Calculated properties

r²SCAN run on scandium iron boride (ScFe3B2) (#191) finished: net spin moment = 0.78 μB per atom